First-principles data

- ScNi2B2C (space group I4/mmm, #139): r2SCAN electronic DOS g(EF) 0.542 per eV per atom